Computed values

Task: estimate the OFR2 result for Ir3Mo (P63/mmc, hexagonal) (remark: doubtful: it includes the strain energy of another functional's geometry).
Answer: ΔEf -0.35 eV atom⁻¹

Q: What does hybrid DFT (HSE06) give for AgSn2Te3 (Immm)?
A: The ΔEf is -0.21 eV atom⁻¹.

Task: estimate the PBEsol+D3(BJ) result for CsRb4F5 (C2/m).
Answer: ΔEf -3.03 eV atom⁻¹

Q: What does PET-OMat-S (machine-learned potential) give for HfZrSn2Se8 (P-1) (remark: doubtful: it includes the strain energy of another functional's geometry)?
A: The ΔEf is -0.79 eV atom⁻¹.

Task: estimate the r2SCAN+rVV10 result for C4HfNbTa2 (P4/mmm, tetragonal) (remark: doubtful: it includes the strain energy of another functional's geometry).
Answer: ΔEf -0.83 eV atom⁻¹

Task: estimate the DFT-PBEsol result for AlCuMg (Imma, orthorhombic).
Answer: ΔEf -0.19 eV atom⁻¹

Task: estimate the DFT (r2SCAN) result for NiSi3TaZr (Amm2, orthorhombic).
Answer: ΔEf -0.47 eV atom⁻¹

Task: estimate the vdW-DF result for HfIr6Ru (P4/mmm, tetragonal).
Answer: ΔEf -0.38 eV atom⁻¹

Q: What does SCAN+rVV10 give for CGaHf2 (R-3m, rhombohedral)?
A: The ΔEf is -0.85 eV atom⁻¹.

Task: estimate the BLYP result for Ag2CaGeSi (I4mm, tetragonal).
Answer: ΔEf -0.25 eV atom⁻¹

Task: estimate the MACE-MPA-0 (machine-learned potential) result for Fe2Re2ScTi (Imm2, orthorhombic).
Answer: ΔEf -0.22 eV atom⁻¹

Q: What does DFT (r2SCAN) give for C2NbTiW2 (Pm, monoclinic)?
A: The ΔEf is -0.46 eV atom⁻¹.

Task: estimate the DFT (r2SCAN) result for AgAsSc2Se2 (I-4m2, tetragonal).
Answer: ΔEf -1.14 eV atom⁻¹

Q: What does hybrid DFT (HSE06) give for AlCZr2 (R-3m, rhombohedral)?
A: The ΔEf is -0.77 eV atom⁻¹.

Task: estimate the PET-OMat-S+D3(BJ) (machine-learned potential) result for Mg3N2Sb2Sr3 (Fmmm, orthorhombic).
Answer: ΔEf -0.81 eV atom⁻¹

Task: estimate the r2SCAN+rVV10 result for AsBr2Cl4Cs2Na (I4/mmm, tetragonal).
Answer: ΔEf -1.71 eV atom⁻¹

Q: What does DFT (r2SCAN) give for Ag2Bi2Cs3Rb (Pm, monoclinic)?
A: The ΔEf is -0.43 eV atom⁻¹.

Q: What does DFT (r2SCAN) give for Al5Rh4Ru (P4/mmm, tetragonal)?
A: The ΔEf is -1.11 eV atom⁻¹.

Task: estimate the DFT-PBEsol result for IrRu2W (P4/mmm, tetragonal).
Answer: ΔEf -0.18 eV atom⁻¹

Task: estimate the r2SCAN+rVV10 result for Li2Se2Sr (P-3m1, trigonal).
Answer: ΔEf -1.81 eV atom⁻¹

As measured, BaAl2O4 (P63) has a formation enthalpy of -557.88 kcal/mol, or -3.456 eV/atom (298 K).
Q: What does DFT (r2SCAN) give for BaAl2O4 (I41/a)?
A: The ΔEf is -2.86 eV atom⁻¹.

Q: What does rVV10 give for Mo2S2SeTe (P3m1, trigonal)?
A: The ΔEf is -0.44 eV atom⁻¹.

Q: What does DFT (r2SCAN) give for InLiSc2 (Cmcm, orthorhombic)?
A: The ΔEf is -0.31 eV atom⁻¹.

Q: What does DFT-PBEsol give for La2O6PbSn (R3, rhombohedral)?
A: The ΔEf is -2.42 eV atom⁻¹.